With HISS, we obtain for neutral antisite Co on the Ni sublattice (next to 6 Co, 2 Ni and 4 Ru) in Ru2Co3Ni2 (Cm) (28-atom simulation cell) (remark: doubtful: the cells may be in different spin or electronic states, so their differences needn't come from the stated change) an electronic density of states near the Fermi level (within about 0.4 eV) of 0.308 states/eV per atom, a DOS spin polarization near E_F of -27.54 %, a total magnetic moment per cell of 46.03 Bohr magnetons and a highest spin magnetic moment among all atomic sites of 2.282 Bohr magnetons.
With PBEsol, we obtain for a neutral Ni vacancy (next to 2 Ag, 7 Co and 3 Ni) in Co4Ni3Ag (P2/m) (32-atom cell) an electronic density of states near the Fermi level (within about 0.4 eV) of 1.158 states/eV per atom, a DOS spin polarization near E_F of -69.95 %, a total magnetic moment per cell of 33.94 Bohr magnetons and a highest spin magnetic moment among all atomic sites of 1.819 Bohr magnetons.
With PET-MAD-S 1.6 (machine-learned potential), we obtain for SrMg4Ag2 (P4_2/mnm) an incompressibility of 43 GPa.
With HSE06, we obtain for a neutral Rh vacancy defect (9-fold site) in HfRhSn (P-62c) (vs. pure elements, 36 atoms/cell) (remark: doubtful: it includes the strain energy of another functional's geometry) a formation energy of 2.68 eV.
Calculations on neutral antisite Pt on the Ru sublattice (next to 3 Rh and 9 Ru) in Ru3RhPt2 (P3m1) (vs. pure elements, 54 atoms/cell) with r2SCAN yield a formation energy of 0.13 eV.
Calculations on the (100) surface of Rb2MgHF3 (Immm) (4.0 Å film) with PBEsol yield a calculated smallest direct gap of 3.950 eV.
Calculations on a Ge substitutional on Al in cubic double perovskite strontium aluminum niobate (1/4 substitution) with r2SCAN yield a substitution energy E_sub of 5.68 eV.
Calculations on a neutral Ca vacancy defect (5-fold site) in Ca5TaN4F2 (Amm2) (36-atom simulation cell) with HSE06 (remark: doubtful: a missing or small moment may come from starting with too little spin, or none) yield an electronic density of states near the Fermi level (within about 0.4 eV) of 0.073 states/eV per atom.
With PBEsol, we obtain for a neutral Zr vacancy defect in Zr2C (dizirconium carbide) (P-3m1) (27-atom supercell, C-rich conditions) a formation energy of 3.86 eV.
Calculations on Co2VGe2 (I4/mmm) with r2SCAN yield a volume of 13.8 Å³/atom.
Calculations on TaSi3Ge4 (P-43m) with LDA (remark: doubtful: it includes the strain energy of another functional's geometry) yield a ΔH_f of 0.43 eV atom⁻¹.
Calculations on SrCoZnP (P4/nmm) with r2SCAN yield an electronic density of states near the Fermi level (within about 0.2 eV) of 0.438 states/eV per atom, a DOS spin polarization near E_F of 24.97 % and a highest spin magnetic moment among all atomic sites of 0.552 Bohr magnetons.
With LDA, we obtain for a (11-20) slab of Y4CuZn2Ga (R-3m) (film thickness 12.4 Å) a work function of 3.74 eV.
With HSE06, we obtain for a (1 1 0) slab of V3W5 (P4/mmm) (film thickness 4.4 Å) a calculated E_g of 0.00 eV.
Calculations on the (001) surface of Ru2CoAl2 (I4/mmm) (7.0 Å film) with PBEsol yield a mean nearest-neighbour distance of 2.496 Å, a film thickness (nucleus to nucleus) of 5.274 Å and a minimum nearest-neighbour distance of 2.472 Å.
Calculations on a neutral S vacancy defect (site 1 of 2) in Cd5S4Se (R-3m) (vs. pure elements, 30 atoms/cell) with PET-MAD-S 1.6 (machine-learned potential) yield a formation energy of 2.50 eV.